Computed values

At the r²SCAN+U level, orthorhombic FeY2SbO7 in No. 74 shows a largest atomic moment of 4.02 μB, a magnetisation of 0.00 T and a lead of parallel spins over the best other order of -59 meV per magnetic atom.

According to DFT-r2SCAN, tetragonal Nb4EuO6 in No. 123 (remark: the magnetic order is undecided) has a largest atomic moment of 6.79 μB, a magnetisation of 0.57 T, a size of the spin polarisation at Fermi level of 9 % and a lead of parallel spins over the best other order of 1 meV per magnetic atom.

According to r²SCAN+U+rVV10, monoclinic CrNiOF5 in No. 7 has a largest atomic moment of 1.73 μB, a magnetisation of 0.00 T and a lead of parallel spins over the best other order of -9 meV per magnetic atom.

At the r²SCAN+U level, cubic CoK2F6 in No. 225 shows a largest atomic moment of 3.40 μB and a magnetisation of 0.43 T.